| formula | symmetry | case | theory | result |
|---|---|---|---|---|
| Pb<sub>3</sub>Mg<sub>5</sub>S<sub>8</sub> (lead magnesium sulfide) | P3m1, trigonal | - | DFT (PBEsol) | volume per atom 26 Å3/atom |
| Al<sub>3</sub>AuO<sub>6</sub> (aluminum gold oxide) | P-1, triclinic | P = 6 GPa | GLLB-SC | calculated min. direct gap 3.345 eV |